Sn in Al39Ga6In3N48 / HSE (32% exact exchange) with Kumagai-Oba charge correction / (+/−) depth 0.609 eV / correlation energy U -0.282 eV / optical ionisation energy 2.20 eV
SiO2: α-quartz with 1 N and 2 H added, and 1 O removed, structure aefba1 / PBEsol / energy from the start -0.62 eV
Nb-doped WS2 (10^20.65 cm⁻³) grown at 1100 °C with an anion share of 0.7 / HSE06 defect energies in mass action / log10 of the holes per cm³ 20.65 / supersaturation 0.0396 eV
BaPtAl [P4/nmm] / r²SCAN+rVV10 / density 7.59 g/cm³ / cohesive energy 4.89 eV/atom / states at Fermi level 0.62 per eV per atom